Computed values

rev-vdW-DF2 predicts that NH3 overlayer on Ru(10-11) (surface cell area 0.93 nm²) (remark: at best metastable in rev-vdW-DF2) has an average chemisorption or physisorption energy per adsorbate at 7.6 per nm², negative if bound of -0.66 eV.